{"compound": "non-crystalline Si₂N₂O", "system": "reaction Si-N + HBr → Si-Br + H-N of one molecule with one Si-N bond, at one 1.73 Å bond picked for a low transition state, with the attacked Si bonded to 1 O and 3 N, and the leaving N to 3 Si at angles of 93° and 156° to the bond, in the product", "method": "r2SCAN+rVV10", "remark": "a learned potential made the glass; the attacked bond doesn't fully break", "Si–N distance for the scissile bond (attacked to departing atom) [Å]": 1.94, "d(Si–Br) between the attacked atom and the Br from the molecule [Å]": 2.32, "Br(molecule)–H(transferred) distance [Å]": 3.83, "distance between the leaving N and the transferred H [Å]": 1.03}
{"compound": "Si(100)-(2×1) with one OH and one H coadsorbed on each dimer in a non-alternating arrangement along the row", "system": "Cl atom (bonded to Zr; one of 4 alike) of intact adsorbed ZrCl4, coverage 0.85 per nm²", "method": "r2SCAN ΔSCF on r2SCAN+rVV10 geometries", "remark": "its lab check passed, but had no case like this", "Cl 2p3/2 XPS peak position on a binding-energy scale zeroed at the adsorbate-free surface's vacuum level and calibrated with one measured line [eV]": 202.73}
{"compound": "aqueous cleavage of the Si-O bond of Si((CH2)3NH2)(OH)2-OSiH3 (a cluster model of a low-k film or a silane's monolayer) by F⁻", "system": "3 further explicit waters, etchant at 1 mol/L, associative path", "method": "ωB97M-V/SMD//B3LYP-D4", "remark": "this method missed its lab check", "complexation free energy at 25 °C (reactant complex minus separated reactants) [kJ mol⁻¹]": 24.1, "ΔG‡(TS1) vs. separated reactants (Si–F formation, 25 °C) [kJ mol⁻¹]": 54.8, "Gibbs free energy of the intermediate (adduct) relative to the separated reactants at 25 °C [kJ mol⁻¹]": 46.7, "Gibbs free energy change ΔG on going from the separated reactants to the second TS (Si–O scission) at 25 °C [kJ mol⁻¹]": 70.4, "G(product complex) − G(separated reactants) at 25 °C [kJ mol⁻¹]": 41.5}
{"compound": "InGaZnO₄ (amorphous, low density, 4.75 g/cm³)", "system": "In atom (neighbours O at 2.16, 2.20, 2.34, 2.44 and 2.47 Å; nearest metal Ga at 3.06 Å; 2.06 Å from the defect) with the most spin in its sphere at an O vacancy (charge +1; the missing O was bonded to 1 In and 3 Zn; nearest metals In at 2.1 Å, Zn at 2.1 Å, Zn at 2.4 Å, Zn at 3.0 Å and Zn at 3.1 Å)", "method": "LAK on r2SCAN geometries", "remark": "a learned potential made the glass; it may ionize in a larger cell; this form is never the stable one in HSE06", "s-orbital spin population in the atom's PAW sphere [electrons]": 0.164, "p-orbital spin population in the atom's PAW sphere [electrons]": 0.053, "on-site d spin population (PAW sphere) [electrons]": 0.001}